compound, symmetry, case, method, remark, result
3C-SiC, -, "lithium in an interstitial position, chemical potentials referenced to the elemental phases", r2SCAN with HSE06 band edges, a lower state may be missing; not checked against measurements, formation energy with the Fermi level at midgap 0.69 eV; stable charge state q at midgap E_F 1 e
ferroelectric orthorhombic HfO2, -, "bismuth atom occupying a hafnium lattice site, chemical potentials referenced to the elemental phases", r2SCAN with HSE06 band edges, not checked against measurements, formation energy with the Fermi level at midgap 8.00 eV; stable charge state q at midgap E_F -1 e
monoclinic As2Se3, "C2/m, #12", "boron atom occupying an arsenic lattice site, Wyckoff position 4i, 6-fold coordinated by Se at 2.69 Å on average, Δμ_i = 0 for all elements (elemental references)", HSE, not checked against measurements, formation energy with the Fermi level at midgap 0.32 eV; stable charge state q at midgap E_F 0.00 e; charge-state 0 formation energy (E_F at the VB maximum) 0.32 eV; charge-state -2 formation energy (E_F at the VB maximum) 1.98 eV
cassiterite (SnO2), -, "boron atom occupying an oxygen lattice site, chemical potentials referenced to the elemental phases", r2SCAN with HSE06 band edges, an unsure finite-size correction; not checked against measurements, formation energy with the Fermi level at midgap 0.27 eV; stable charge state q at midgap E_F 5 e
B-Ta2O5, "C2/c, #15", "chlorine in an interstitial position, chemical potentials referenced to the elemental phases", r2SCAN with HSE06 band edges, a lower state may be missing; not checked against measurements, formation energy with the Fermi level at midgap 3.28 eV; stable charge state q at midgap E_F 1 e
ceria (CeO2), "Fm-3m, #225", "chromium in an interstitial position, chemical potentials referenced to the elemental phases", rev-vdW-DF2 with HSE06 band edges, a lower state may be missing; not checked against measurements, formation energy with the Fermi level at midgap 0.01 eV; stable charge state q at midgap E_F 3 e
wurtzite AlN, P63mc, "Co on Al's site, with the pure elements as reservoirs", rev-vdW-DF2 with HSE06 band edges, not checked against measurements, formation energy with the Fermi level at midgap 4.92 eV; stable charge state q at midgap E_F -1 e
tetragonal TiBaO3, "P4mm, #99", "potassium atom occupying a barium lattice site, chemical potentials referenced to the elemental phases", HSE, the perfect host is probably unstable at 0 K; not checked against measurements, formation energy with the Fermi level at midgap 3.48 eV; stable charge state q at midgap E_F -1 e; charge-state -1 formation energy (E_F at the VB maximum) 5.16 eV